Computed values

According to r2SCAN+rVV10, BaSrZn2Bi4 [No. 107] has an optical reflectivity R at 450 nm of 54 %, an optical reflectivity R at 550 nm of 40 %, an optical reflectivity R at 633 nm of 37 % and an optical reflectivity R at 650 nm of 36 %.